Simulation summary

Compound, Space group, Case, lab value, Method, Remark, Result
ordered K0.4Li0.6Br, C2/m, "(010) face, 4.2 Å thick film", -, HISS, -, computed smallest direct gap 6.149 eV
Ge8S3Se4Te, Pm, "point defect V_Ge⁰ (site 4 of 8), calculated in a cell of 32 atoms", -, HSE06 hybrid DFT, -, computed widest gap near the Fermi level 0.649 eV; computed gap between filled and empty levels 0.582 eV
CaZr2Zn6, P6/mmm, "point defect V_Zr⁰, 27-atom supercell, elemental reference states", -, DFT (PBEsol), doubtful: the cell's symmetry or starting geometry may have kept it from a lower structure, formation energy 2.94 eV
BaMg3, Fm-3m, "(110) face, 16.5 Å thick film", -, N12-SX, doubtful: it includes the strain energy of another functional's geometry, surface energy 0.64 J/m²
Hf4GaSnN2, P-6m2, "(11-20) surface, 6.4 Å film", -, HSE12s, doubtful: it includes the strain energy of another functional's geometry, surface energy 1.76 J/m²
NiAl5, P-3m1, "(11-20) face, 5.6 Å thick film", -, r2SCAN meta-GGA, doubtful, work function 4.23 eV
linzhiite (FeSi2), -, "(110) face, 7.6 Å thick film", "bulk FeSi2 (Cmce): band gap = 0.88 eV (thermal gap extrapolated to 0 K, intrinsic range, resistivity vs temperature)", r2SCAN meta-GGA, -, computed band gap 0.00 eV
NaAgO, Cmme, "point defect Ag_i⁰, 24-atom supercell, elemental reference states", -, MACE-MPA-0 (machine-learned potential), -, formation energy 2.07 eV
Pt2AuTe3, P-3m1, -, -, optB88-vdW, -, density of states within about 0.4 eV of the Fermi level 0.408 states/eV per atom
CuAlSeTe, I2_12_12_1, "point defect V_Se⁰, 32-atom supercell, elemental reference states", -, DFT-LDA, doubtful: it includes the strain energy of another functional's geometry, formation energy 3.38 eV
La3Cu8Zn, P3m1, "neutral La vacancy (next to 12 Cu and 4 La), 36-atom cell", -, HISS, -, density of states within about 0.4 eV of the Fermi level 0.407 states/eV per atom
Ba6Ni2SiO7, P1, two solute atoms far from each other, -, DFT (PBEsol), doubtful, interaction energy of the pair (negative for attraction) -3.699 eV
Sc8C2BiPb3, Amm2, -, -, PET-OMat-S (machine-learned potential), -, shear modulus (Hill average) 40.91 GPa; Young's modulus (Hill average) 103.1 GPa; highest zone-centre vibration of the computed cell 553.2 cm⁻¹; energy of mixing from Sc4CPb2 and Sc4CBi2 in the I4/mmm structure -7.868 meV/atom; Poisson's ratio (Hill average) 0.261; longitudinal speed of sound in a polycrystal 4.391 km/s
La6IrCoPt2, R3, "point defect Sr_La (site 2 of 2), 1 out of 24", -, r²SCAN+SOC, -, density of states within about 0.4 eV of the Fermi level 0.746 states/eV per atom
KZnSb, P6_3/mmc, "(11-20) face, 4.5 Å thick film", -, HSE06 hybrid DFT, -, computed smallest direct gap 1.946 eV
Y4Sc3, I4/mmm, "(101) face, 10.2 Å thick film", -, DFT (PBEsol), -, density of states within about 0.2 eV of the Fermi level 1.814 states/eV per atom